Simulation summary

[r²SCAN] monoclinic ZrO2 [P21/c], Ti on Zr's site next to interstitial O, charge 0, atom: O with 1 O at 1.48 Å and 3 Zr at 2.12 to 2.71 Å, part of the defect: ground-state Bader charge of O = -0.67 e
[r2SCAN on r2SCAN+rVV10 geometries] (101̄0) surface of AlN with one OH group bound to each outermost aluminum atom and one hydrogen atom to each outermost nitrogen atom, surface O atom (bonded to H and Al, and to Al of the adsorbate; donating an H bond to O; level with the adsorbate-free surface's top heavy atom) beside intact adsorbed AlMe2Cl, coverage 1.08 per nm² (remark: the surface is metastable, as it has a lower form): Bader charge on O in the ground state = -1.58 e, final-state Bader charge of O, including the core-hole charge = -0.93 e
[r2SCAN on r2SCAN+rVV10 geometries] hydroxylated β-Ga₂O₃(010) at a terminal OH coverage of 5.8 nm⁻² and a bridging OH coverage of 5.8 nm⁻², surface O atom (bonded to 2 Ga, and to Ga of the adsorbate; 1.8 Å below the adsorbate-free surface's top heavy atom) beside the adsorbed product of the step O-GaMe2* + N2O → O-GaMe(OMe)* + N2 (earlier: GaMe3 binds at O-H and loses Me as CH4), coverage 0.73 per nm² (remark: the product may have lower forms): Bader charge on O in the ground state = -1.29 e, final-state Bader charge of O, including the core-hole charge = -0.78 e
[r2SCAN on r2SCAN+rVV10 geometries] amorphous SiO2 with 4.1 OH per nm², surface O atom (bonded to Si, and to Ge of the adsorbate; level with the adsorbate-free surface's top heavy atom; one of 2 alike) beside the adsorbed product of the step O-H* + O-GeCl3* → (O)2GeCl2* + HCl (earlier: GeCl4 binds at O-H and loses Cl as HCl), coverage 0.69 per nm² (remark: one small patch, and a learned potential made the glass; the surface is metastable, as it has a lower form; the product may have lower forms): Bader charge on O in the ground state = -1.43 e, final-state Bader charge of O, including the core-hole charge = -0.81 e, max–min spread in initial-state O 1s chemical shifts among like atoms = 0.07 eV
[r²SCAN] hexagonal La2O3 [P-3m1], Ge on La's site next to a vacancy of O, charge +1, on the O site with 4 La at 2.37 to 2.45 Å, atom: O with 5 La at 2.41 to 2.77 Å, 3.5 Å from the defect: ground-state Bader charge of O = -1.41 e, O Bader charge variation ΔQ with respect to the perfect lattice = 0.03 e
[r²SCAN] ZrSiO4 [I41/amd], F on O's site next to a vacancy of Si, charge -3: Bader charge of one O atom 3.2 Å from the defect center = -1.50 e, Bader charge of one Zr atom 3.3 Å from the defect center = 2.71 e, Bader charge of one Si atom 3.4 Å from the defect center = 3.18 e, Bader charge of one O atom 3.5 Å from the defect center = -1.49 e, O Bader charge (mean of 2 atoms, 3.7 Å from defect centre) = -1.49 e, Zr Bader charge (mean of 2 atoms, 3.9 Å from defect centre) = 2.67 e
[r2SCAN on r2SCAN+rVV10 geometries] clean Cu(111), O atom (bonded to C and P; one of 3 alike) of intact adsorbed PO(OMe)3, coverage 1.14 per nm² (remark: the hole is probably overscreened in this small cell; a charge-transfer final state, so the main line may lie higher): final-state Bader charge of O, including the core-hole charge = -0.80 e, adsorbate Bader electron gain in the core-hole state (overstates charge transfer) = 0.47
[r2SCAN on r2SCAN+rVV10 geometries] hydroxyl-terminated α-Al₂O₃(0001) at a bridging OH coverage of 15.3 nm⁻², surface O atom (bonded to H and 2 Al, and to Al of the adsorbate; donating 2 H bonds to O; 0.2 Å above the adsorbate-free surface's top heavy atom) beside intact adsorbed Al2Me6, coverage 0.73 per nm² (remark: partly dissociated, with a bond stretched by over 18%): Bader charge on O in the ground state = -1.57 e, final-state Bader charge of O, including the core-hole charge = -0.97 e
[r2SCAN on r2SCAN+rVV10 geometries] bare, unpassivated (1̄11) surface of the monoclinic polymorph of HfO₂, surface O atom (bonded to 3 Hf, and to Ta of the adsorbate; 0.3 Å below the adsorbate-free surface's top heavy atom) beside the adsorbed product of the step Ta(NMe2)5 → Ta(NMe2)4* + NMe2*, coverage 0.76 per nm² (remark: the product may have lower forms): Bader charge on O in the ground state = -1.37 e, final-state Bader charge of O, including the core-hole charge = -0.84 e
[r²SCAN] alpha-quartz GeO2 [P3121], F on O's site next to a vacancy of O, charge +1: Bader charge of one O atom 4.4 Å from the defect center = -1.25 e, Bader charge of one Ge atom 4.4 Å from the defect center = 2.49 e, O Bader charge (mean of 2 atoms, 4.5 Å from defect centre) = -1.26 e, Bader charge of one Ge atom 4.5 Å from the defect center = 2.50 e, Bader charge of one O atom 5.2 Å from the defect center = -1.25 e
[r2SCAN on r2SCAN+rVV10 geometries] clean W(110), O atom (bonded to C and Al, and to W of the surface) of intact adsorbed AlMe2(OiPr), coverage 0.88 per nm² (remark: at best metastable, as a reacted form is lower): Bader charge on O in the ground state = -1.34 e, final-state Bader charge of O, including the core-hole charge = -0.83 e, adsorbate Bader electron gain in the core-hole state (overstates charge transfer) = 0.66
[r2SCAN on r2SCAN+rVV10 geometries] β-Si3N4(0001) with 6.0 OH and 6.0 NH per nm², surface O atom (bonded to Si, and to Al of the adsorbate; accepting an H bond from N; 0.1 Å below the adsorbate-free surface's top heavy atom) beside intact adsorbed AlMe2Cl, coverage 0.67 per nm² (remark: the surface is metastable, as it has a lower form; a bond of the surface opens): Bader charge on O in the ground state = -1.62 e, final-state Bader charge of O, including the core-hole charge = -0.93 e
[r²SCAN] hafnon (HfSiO₄), defect pair of a Si-on-Hf antisite and a Si-on-Hf antisite, charge -2, atom: O with 1 Si at 1.58 Å and 1 Hf at 2.06 Å, 2.2 Å from the defect: ground-state Bader charge of O = -1.45 e, O Bader charge variation ΔQ with respect to the perfect lattice = 0.03 e
[r2SCAN on r2SCAN+rVV10 geometries] amorphous Si₂N₂O terminated with 1.7 NH₂, 3.4 OH and 3.4 NH per nm², O atom (bonded to H and C; donating an H bond to O) of intact adsorbed hexafluoroacetylacetone (enol), coverage 0.85 per nm² (remark: one small patch, and a learned potential made the glass; the surface is metastable, as it has a lower form; at best metastable, as a reacted form is lower): Bader charge on O in the ground state = -1.20 e, final-state Bader charge of O, including the core-hole charge = -0.92 e, adsorbate Bader electron gain in the core-hole state (overstates charge transfer) = 0.22
[r²SCAN] amorphous HfO₂ layer between (111)-oriented TiN electrodes with an additional 5.2 oxygen atoms per square nanometre, O atom (bonded to 3 Hf at 2.03 to 2.11 Å; 3.6 Å into the amorphous HfO2 from the electrode's outer plane) in a stack (remark: one small model of the interface; the stack has a lower, rebuilt form): Bader charge on O in the ground state = -1.35 e, occupancy gain of the atom carrying the core hole (states within about ±1 eV of EF) = 0.00
[r2SCAN on r2SCAN+rVV10 geometries] bare InP(110) surface, O atom (bonded to P of the surface; accepting an H bond from O) of reacted H2O2 (split into O (on P) and H2O (on In)), coverage 0.68 per nm² (remark: other products may be lower): Bader charge on O in the ground state = -1.43 e, final-state Bader charge of O, including the core-hole charge = -0.85 e, adsorbate Bader electron gain in the core-hole state (overstates charge transfer) = 0.40
[r²SCAN] anatase (TiO₂), Ti-site Bi, charge -1, atom: O with 2 Ti at 1.91 to 1.95 Å and 1 Bi at 2.30 Å, 2.3 Å from the defect: ground-state Bader charge of O = -1.17 e, O Bader charge variation ΔQ with respect to the perfect lattice = -0.01 e
[r²SCAN] bixbyite In2O3 [Ia-3], C on O's site next to Ti on In's site, charge +1, on the In site with 6 O at 2.13 to 2.23 Å: Bader charge of one O atom 4.0 Å from the defect center = -1.28 e, Bader charge of one In atom 4.1 Å from the defect center = 1.93 e, Bader charge of one O atom 4.4 Å from the defect center = -1.27 e, Bader charge of one O atom 4.6 Å from the defect center = -1.27 e
[r²SCAN] alpha-SnO [P4/nmm], vacancy of O next to interstitial H, charge +1, atom: O with 4 Sn at 2.19 to 2.29 Å, 2.6 Å from the defect (remark: the H fills the vacancy): ground-state Bader charge of O = -1.31 e, O Bader charge variation ΔQ with respect to the perfect lattice = 0.01 e
[r2SCAN on r2SCAN+rVV10 geometries] non-crystalline Ta₂O₅ carrying 4.7 OH per nm² of surface, surface O atom (bonded to Ta, and to Ta of the adsorbate; 0.4 Å below the adsorbate-free surface's top heavy atom) beside the adsorbed product of the step O-Ta(NtBu)(NEt2)2* + H2O → O-Ta(NtBu)(NEt2)(OH)* + HNEt2 (earlier: Ta(NtBu)(NEt2)3 binds at O-H and loses NEt2 as HNEt2), coverage 0.79 per nm² (remark: one small patch, and a learned potential made the glass; the surface is metastable, as it has a lower form; the product may have lower forms): Bader charge on O in the ground state = -1.18 e, final-state Bader charge of O, including the core-hole charge = -0.71 e
[r²SCAN] Mg1 O1, defect pair of Mg-site Al and a vacancy on the O sublattice, charge +1, atom: O with 1 Al at 1.94 Å and 5 Mg at 2.12 to 2.26 Å, 1.9 Å from the defect: ground-state Bader charge of O = -1.68 e, O Bader charge variation ΔQ with respect to the perfect lattice = -0.01 e
[r²SCAN] antiferrodistortive SrTiO₃, Ti-site Ir, charge -1, atom: O with 1 Ti at 1.88 Å, 1 Ir at 2.01 Å and 4 Sr at 2.68 to 2.85 Å, 2.0 Å from the defect: ground-state Bader charge of O = -1.21 e, O Bader charge variation ΔQ with respect to the perfect lattice = 0.10 e
[r2SCAN on r2SCAN+rVV10 geometries] (100)-oriented Si₀.₅Ge₀.₅ with a bare surface (tilted dimers, p(2×2) superstructure), O atom (in OH; bonded to H, and to Si and Ge of the surface) of reacted H2O2 (split into OH (on Ge and Si) and OH (on Si)), coverage 0.82 per nm² (remark: one random arrangement of the alloy; other products may be lower): Bader charge on O in the ground state = -1.45 e, final-state Bader charge of O, including the core-hole charge = -0.93 e, adsorbate Bader electron gain in the core-hole state (overstates charge transfer) = 0.28